Calculated properties

With r²SCAN+rVV10, we obtain for neutral C in an interstitial position (C_i) in Ni2CoSb in P4/mmm (32-atom cell, from the pure elements) a formation energy of 0.43 eV. Calculations on α-cristobalite BeF2(001) (5.0 Å film) with DFT-HSE06 yield an average nearest-neighbor distance of 1.463 Å, a z_max − z_min of the slab's atomic positions of 4.002 Å and a shortest interatomic distance of 1.401 Å. With DFT-HSE06, we obtain for a Pt atom occupying a Si lattice site (Pt_Si) in InSiTe3 in P-31m (1 in 6) (remark: doubtful: it includes the strain energy of another functional's geometry) a substitutional energy of 1.06 eV. Calculations on the (110) surface of WRu3Si2 in P4/mmm (8.1 Å film) with DFT (LDA) (remark: doubtful) yield a density of states N(E) averaged over approximately E_F ± 0.2 eV of 0.536 states/eV per atom. With DFT-HSE06, we obtain for neutral interstitial Ag (Ag_i) in BiAgPd6 in P4/mmm (32-atom cell) a density of states N(E) averaged over approximately E_F ± 0.4 eV of 0.401 states/eV per atom. Calculations on AuFeSb4 in P2/m with SevenNet-l3i5 (machine-learned potential) yield a bulk modulus B_0 of 79 GPa. Calculations on AlCu5(10-10) in P-62m (11.5 Å film) with r²SCAN+D4 yield a computed bandgap energy of 0.00 eV. With DFT-PBEsol, we obtain for SnGeTe2S2 in C2 a mass per unit volume of 4.637 g/cm3, an average nearest-neighbor distance of 2.393 Å, a lattice constant a of 8.408 Å, a unit-cell parameter b of 10.18 Å, a unit-cell parameter c of 5.746 Å and an angle between the a and c axes of the conventional cell of 131.9 °. Calculations on an In atom occupying a Ga lattice site (In_Ga) in Ga2Pt3Mg2 in R-3m (1 in 14) with PET-OMat-S (machine-learned potential) yield a substitutional energy of 0.56 eV. With RS-DDH, we obtain for a neutral H interstitial in Ba2CoGe2O7 in P-421m (24-atom cell) a computed largest spacing between adjacent energy levels near the Fermi level of 3.018 eV, a computed E_LUMO − E_HOMO of 3.018 eV, a net spin magnetization integrated over the cell of 5 μ_B and a largest atomic spin magnetic moment of 2.601 μ_B. With optB86b-vdW, we obtain for PtRh2Nb in P4/mmm a density of states N(E) averaged over approximately E_F ± 0.4 eV of 0.595 states/eV per atom. With PET-OMAD-S (machine-learned potential), we obtain for In6Ti6PN2 in C2/m a formation energy per atom of -0.83 eV/atom. Calculations on PbIr4Ge3 in Pm with r²SCAN-L (remark: doubtful: it includes the strain energy of another functional's geometry) yield an energy relative to the composition-weighted average of IrGe and IrPb in their Pnma forms of 50.45 meV atom⁻¹. With DFT-r2SCAN, we obtain for the (100) surface of NbSiC2 in Pmn21 (6.3 Å film) (remark: doubtful: the gap is so narrow that the bands may be crossed or inverted) a computed minimum vertical band gap of 0.363 eV. With DFT-r2SCAN, we obtain for the (100) surface of TiNiGe2 in P4/nmm (5.5 Å film) a computed bandgap energy of 0.00 eV. With SevenNet-l3i5 (machine-learned potential), we obtain for Al6NiTi in C2 (remark: doubtful: it relaxed to a cell whose proportions differ from the given one's by over 8%) a cell volume per atom of 15.2 Å³/atom. With PBEsol+D4, we obtain for the (11-20) surface of Mg2SeTe in R-3m (10.0 Å film) a surface energy γ of 0.85 J/m^2. With GFN1-xTB (tight binding), we obtain for GeSi5 in P2 a computed largest spacing between adjacent energy levels near the Fermi level of 0.264 eV and a computed E_LUMO − E_HOMO of 0.264 eV. With DFT-PBEsol, we obtain for Cu2NiPd3 in P4/mmm a frequency of the lowest Γ-point optical mode (negative values denote imaginary frequencies) of 109.5 cm^-1. Calculations on Ti3Se(010) in Cmcm (14.1 Å film) with DFT-r2SCAN yield an average nearest-neighbor distance of 2.581 Å, a z_max − z_min of the slab's atomic positions of 12.85 Å and a shortest interatomic distance of 2.537 Å. With DFT-PBEsol, we obtain for a (100) film of Hf4Se (about 8 Å thick, with Zr for the outermost Hf) a density of states N(E) averaged over approximately E_F ± 0.2 eV of 1.179 states/eV per atom. With DFT-r2SCAN, we obtain for a Ti atom occupying a Hf lattice site (Ti_Hf) in ordered Hf0.5Zr0.5Zn2 in F-43m (1 in 4) (remark: doubtful) a density of states N(E) averaged over approximately E_F ± 0.4 eV of 0.443 states/eV per atom, a net spin magnetization integrated over the cell of 8.979 μ_B and a largest atomic spin magnetic moment of 1.521 μ_B. Calculations on a neutral Hf vacancy (site 1 of 2) in Hf2WIrO8 in Cmm2 (24-atom cell, from the pure elements) with PET-MAD-S 1.6 (machine-learned potential) yield a formation energy of 9.07 eV. With DFT-HSE06, we obtain for CoTaSi in F-43m a computed largest spacing between adjacent energy levels near the Fermi level of 1.848 eV and a computed E_LUMO − E_HOMO of 1.848 eV.